Ba₂TaSnO₆ (Fm3̄m)
functional: PW91
remark: doubtful: it includes the strain energy of another functional's geometry
energy of mixing from BaSnO3 and BaTaO3 in the Pm-3m structure: -5.692 meV/atom